Simulation summary

Within HISS, V_O defect in the interface region of a-Al2O3 on a-InGaZnO4 (at a depth of 0.7 Å in amorphous InGaZnO4 from interface 2) (remark: one site in one model; one charge is only metastable; the glass itself may hold the carrier; a lower structure may be missing; the same calculation in HSE06 missed its lab check) is found to have a transition level above valence band of amorphous InGaZnO4 (+2/0) of 3.62 eV. Within HSE06, H interstitial near the amorphous SiO2/amorphous InGaZnO4 interface (distance to interface 1 = 1.5 Å, in a-SiO2, CN(O) = 1 at q = +1, CN(In) = 1 and CN(Zn) = 1 at q = -1) (remark: one site in one model; one charge is only metastable; not converged with the cell's size; its depth differs with its charge; this method missed its lab check) is found to have a transition level above valence band of amorphous InGaZnO4 (+1/-1) of 4.28 eV, a transition level below conduction band of amorphous InGaZnO4 (+1/-1) of -1.66 eV, a transition level above valence band of amorphous SiO2 (+1/-1) of 4.76 eV and a transition level below conduction band of amorphous SiO2 (+1/-1) of 2.71 eV.